First-principles data

* Al2Sn2O7 [C2/c]: HSE energy of formation -2.22 eV/atom
* ZrTa2C2 [No. 166]: r2SCAN+rVV10 energy of formation -0.85 eV/atom
* ordered GaTe0.5Se0.5 [No. 187]: r2SCAN+rVV10 energy of formation -0.51 eV/atom
* ordered Ta0.625Nb0.375 [No. 123], (102) face: r²SCAN surface energy 2.58 J/m2
* Ba3Ga2O6 [No. 139], (001) face: r²SCAN semilocal electron affinity 2.30 eV, semilocal ionisation energy 3.71 eV
* Na3InS3 [C2/c]: r2SCAN+rVV10 energy of formation -1.18 eV/atom
* orthorhombic perovskite NdLuO3, face: (1 0 0), atoms: as cut: a search for surface states (r2SCAN) (remark: 4f levels left out) calculated gap at the face 1.54 eV
* Tl2Ag2TiS4 [No. 132]: r2SCAN+rVV10 calculated least direct gap 1.88 eV
* NaBaBO3 [No. 12], (101) face: r²SCAN surface energy 0.67 J/m2
* Sc4Mg [I4/mmm]: r2SCAN+rVV10 (remark: the magnetic order is undecided) largest atomic moment 0.56 μB, magnetisation 0.26 T, size of the spin polarisation at Fermi level 1 %, lead of parallel spins over the best other order 1 meV per magnetic atom
* Al4SnO7 [No. 15]: r2SCAN+rVV10 shear modulus 33 GPa, Young's modulus 90 GPa
* Nb3TeBr3Cl4 [P3m1], (01-11) surface: r2SCAN+rVV10 (remark: may be polar) surface energy 0.41 J/m2